PBEsol gives a nanosheet of VTaPdS6 a net magnetization of 0.2 Bohr magnetons per atom.